DFT results

Compound & Space group & Theory & Remark & DOS within ~0.2 eV of E$_F$ [states/eV per atom] \\
\hline
Cu2Sb & P4/nmm & LDA & - & 0.309 \\
B2 IrAl & Pm-3m & PBE & doubtful & 0.260 \\